DFT results

| formula | symmetry | functional | N(E) within ~0.4 eV of EF [states/eV per atom] | VRH shear modulus G [GPa] | E_VRH [GPa] | highest Gamma-point phonon wavenumber of the calculated cell [cm⁻¹] | K2N2F–Rb2N2F mixing energy (C2/m endmembers as reference) [meV per atom] | Voigt-Reuss-Hill Poisson ratio ν_VRH |
|---|---|---|---|---|---|---|---|---|
| monoclinic RbKN2F | C2/m | DFT (PBEsol) | 0.394 | 12.50 | 32.05 | 1902 | 4.762 | 0.282 |